| Formula | Space group | Case | Theory | Remark | Calculated energy band gap [eV] | experiment |
|---|---|---|---|---|---|---|
| AsIn3S2(010) | Immm | d_slab = 11.1 Å | DFT-HSE06 | - | 0.00 | - |
| Co3Ni2Si5(110) | P4/mmm | d_slab = 5.9 Å | HISS | - | 0.00 | - |
| SrOs2O6 | P-31m | - | DFT (LDA) | doubtful: so small a gap may close between the k-points | 0.05 | - |
| FeIr2Pt | I-4m2 | (100) surface, 5.7 Å film | DFT-PBEsol | - | 0.00 | - |
| NbRu3TaTi(110) | P4mm | d_slab = 8.6 Å | HSE03 | - | 0.00 | - |
| CdLiPSe4(100) | I-4 | d_slab = 6.2 Å | HISS+SOC | - | 3.43 | - |
| FeNi2Pt(100) | I-4m2 | d_slab = 7.3 Å | DFT-r2SCAN | - | 0.00 | - |
| CoCuLaP2 | I-4m2 | - | DFT-HSE06 | - | 0.00 | - |
| PdNiF2 | R-3m | (11-20) surface, 8.6 Å film | DFT-HSE06 | doubtful | 0.50 | - |
| PtCu6 | R-3m | (10-11) surface, 10.4 Å film | MS-PBEl | - | 0.00 | - |
| Al2Mo(001) | Cmcm | d_slab = 7.3 Å | DFT (LDA) | - | 0.00 | bulk Al2Mo (phase not stated): band gap = 0 eV (metallic, no gap) |
| Ge2O8SnTi | Immm | - | TASK | - | 2.74 | - |
| Rb2PdH4 | P42/mnm | (100) surface, 11.6 Å film | DFT-HSE06 | - | 4.06 | - |
| Cr6SiSn | Pm-3 | - | DFT-HSE06 | - | 0.00 | - |
| C2CrSc2 | C2/m | - | PBEsol+DMFT | - | 0.00 | - |
| CdHg2S3(010) | Cc | d_slab = 12.4 Å | DFT-r2SCAN | - | 1.01 | - |